## Y2AlInO6 (P21/c)
r²SCAN results
static relative permittivity: 18.3

## MnAu₂ (I4/mmm)
HSE06 results
E_form: -0.34 eV/atom

## In₃N₂As (P3m1)
PET-OMAD-S (machine-learned potential) results
average volume per atom: 19.1 Å³/atom

## Ni₂AuGa (P4/mmm)
r²SCAN results
DOS near EF (about ±0.2 eV): 0.477 states/eV per atom
⟨vF⟩: 2.144 10⁵ m/s

## Li2MgCdBi2 (P-4m2)
LDA results
average volume per atom: 25.2 Å³/atom

## RbClF₂ (R-3m)
HSE06 results
calculated direct band gap: 5.479 eV

## MnCo (Pmma), pressurized to 4 GPa
GGA-PBEsol results
lowest optical phonon frequency at Γ (imaginary shown as negative): 162.3 1/cm

## HfAlC₂ (P4/mmm)
r²SCAN results
E_form: -0.18 eV/atom

## LuTaS₄ (C2/c)
HSE06 results
shortest Lu–neighbor distance in the first coordination shell: 2.681 Å
longest center-to-vertex distance in the Lu coordination polyhedron: 2.869 Å

## CuAgHgSnSe₂Te₂ (C2), +1.6% (010) biaxial strain, out-of-plane dimension fixed
PET-OMat-S (machine-learned potential) results
energy relative to the unstrained structure: 4.208 meV/atom
⟨σ∥⟩ (tension positive): 1.353 GPa

## MgTlAsCl6 (P312)
HSE06 results
E_form: -1.21 eV/atom

## ordered GaP₀.₂Sb₀.₈ (R3m)
HSE06 results
E_form: -0.25 eV/atom

## ScPtCd (I4mm)
HSE06 results
calculated band gap: 0.00 eV

## Na₂ZrBr₆ (Fm-3m)
GGA-PBEsol results
remark: doubtful
hole effective mass (harmonic mean over directions): 1.052 m₀

## wurtzite BeO
HSE06 results
calculated direct band gap: 9.586 eV
measured: band gap = 10.6 eV

## ordered Ba₀.₇₅Sr₀.₂₅Sn₂ (Pmn2₁)
HSE06 results
average volume per atom: 36.0 Å³/atom

## CdO (Pm-3m)
WC results
calculated band gap: 0.00 eV
measured: CdO (Fm-3m): optical gap = 2.1 eV (mostly optical values, may exceed electronic gap)

## ordered Hg₀.₁₂₅Zn₀.₈₇₅Se (P3m1)
GGA-PBEsol results
bulk elastic modulus: 63 GPa

## BiRhI6 (C2)
r2SCAN+D3(BJ) results
remark: without LO-TO splitting
highest-frequency Γ mode without LO–TO splitting: 199 1/cm

## RhPt₂Al₂ (P-3m1)
RPA@r2SCAN results
E_form: -0.86 eV/atom

## FeMn₄ (I4/m)
MEAM (force field) results
remark: not the ground state
average volume per atom: 12.3 Å³/atom

## YFI₂ (P6₃/mmc)
vdW-DF3-opt1 results
hole effective mass (harmonic mean over directions): 0.624 m₀
G_VRH: 15.31 GPa
isotropic Young's modulus in the Voigt–Reuss–Hill (VRH) scheme: 39.15 GPa
C11: 87.74 GPa
C12: 35.93 GPa

## Cd2Mg3S2Te3 (R3m), +1% biaxial strain in the (0001) plane
HISS results
calculated direct band gap: 1.872 eV
energy relative to the unstrained structure: 1.504 meV/atom
⟨σ∥⟩ (tension positive): 0.803 GPa

## antiperovskite Ca₃SnO (Pm-3m)
AM05+SOC results
remark: without LO-TO splitting
highest-frequency Γ mode without LO–TO splitting: 291 1/cm

## ordered Y₃ZnAl₁.₅In₀.₅ (I4mm)
SG4 results
DOS near EF (about ±0.4 eV): 0.567 states/eV per atom
E_mix (ref. Y₃ZnAl₂ and Y₃ZnIn₂, both P4/mmm): 5.362 meV/atom

## B2 CoAl (Pm-3m), [001], [110] shear strain component = +4.5%
r²SCAN results
DOS near EF (about ±0.2 eV): 0.396 states/eV per atom
⟨vF⟩: 3.122 10⁵ m/s
energy relative to the unstrained structure: 11.51 meV/atom
shear stress: 7.359 GPa

## ordered CaS₀.₅Te₀.₅ (R3m)
GGA-PBEsol results
calculated band gap: 2.27 eV

## Nb₂O₅ (C2/m), ε = +3% along [001], all other strain components zero
r²SCAN results
lowest optical phonon frequency at Γ (imaginary shown as negative): 101.2 1/cm
orientationally averaged electronic relative permittivity εr,∞: 3.914
isotropically averaged refractive index n(λ → ∞): 1.978
measured: unstrained Nb2O5 (B, C2/c): refractive index = 2.64 (at 632.8 nm)

## GaAl2As2Sb (Pm)
GGA-PBEsol results
remark: doubtful
orientationally averaged electronic relative permittivity εr,∞: 11.80
isotropically averaged refractive index n(λ → ∞): 3.436

## Cs₂Pd₂PtSe₄ (Fmmm)
GGA-PBEsol results
CBM effective mass: 1.08 m₀

## LaMnSbO6 (P312), -3% biaxial strain in the (10-10) plane, other dimensions held
PBEsol+DMFT results
largest long-lived d-shell local moment in the paramagnetic state: 2.937 μ_B
largest instantaneous d-shell magnetic moment: 3.138 μ_B

## SrPb₃S₄ (Cmmm)
GGA-PBEsol results
remark: without LO-TO splitting
highest-frequency Γ mode without LO–TO splitting: 244 1/cm